Mg2MnPd4Sb (R-3m) / r2SCAN / compression modulus 120 GPa
Zr3CoIn (C2/m) / r2SCAN / compression modulus 101 GPa
TiTaTe4 (P2/m) / r2SCAN+rVV10 / compression modulus 33 GPa
Ag2NiF5 (Pbam) / r2SCAN+U / compression modulus 75 GPa
C2H14Mn2N2O10P2 (P1) / r2SCAN+U+rVV10 / compression modulus 55 GPa
CaSn2O5 (P-1) / r2SCAN / compression modulus 148 GPa
C14H32N2O8P2 (P-1) / r2SCAN+rVV10 / compression modulus 12 GPa
V4ZnC2S (P-6m2) / r2SCAN / compression modulus 180 GPa
La2IrIn (Cmcm) / r2SCAN / compression modulus 56 GPa
Sc4Hf3TiN8 (R-3m) / r2SCAN / compression modulus 244 GPa
Y3Ni2CuAl3 (P-62m) / r2SCAN / compression modulus 96 GPa
LaBiO3 (R3c) / r2SCAN / compression modulus 45 GPa
FeMoO4F (C2/c) / r2SCAN+U / compression modulus 40 GPa
Co2GeS4 (Fd-3m) / r2SCAN / compression modulus 100 GPa
Cu3VTe3S (R3m) / r2SCAN / compression modulus 38 GPa
In3SeF7 (P3m1) / r2SCAN+rVV10 / compression modulus 18 GPa
LaCu2P2 (I4/mmm) / r2SCAN / compression modulus 103 GPa
ordered TaW0.8Mo0.2 (P4/mmm) / r2SCAN / compression modulus 253 GPa
PbCuAsO4 (P-1) / r2SCAN / compression modulus 32 GPa
HfZrGe2O8 (I-4m2) / r2SCAN / compression modulus 217 GPa
Sc2AuC (P6_3/mmc) / r2SCAN / compression modulus 112 GPa
C26H34Ag2N10O6 (P-1) / r2SCAN+rVV10 / compression modulus 18 GPa
La6IrSe3S2 (C2/m) / r2SCAN+rVV10 / compression modulus 76 GPa
Sr2MnHfS5 (Cmc2_1) / r2SCAN / compression modulus 44 GPa